Task: estimate the r2SCAN meta-GGA result for the Mg–Si complex (Mg_Si–Si_N) in beta-Si₃N₄ (q = +1, N site (3 × Si, 1.73 Å)).
Answer: N Bader charge averaged over 2 atoms located 3.1 Å from the center of the defect -2.31 e, Si Bader charge averaged over 2 atoms located 3.3 Å from the center of the defect 3.08 e, N Bader charge averaged over 2 atoms located 3.4 Å from the center of the defect -2.30 e, Bader charge on a single N atom at 3.5 Å from the defect centre -2.31 e, N Bader charge averaged over 2 atoms located 4.1 Å from the center of the defect -2.31 e and Bader charge on a single N atom at 4.3 Å from the defect centre -2.31 e